Compound	Space group	Theory	Calculated minimum direct band gap [eV]
HgCd4S5	P3m1	HSE06@PBE	1.339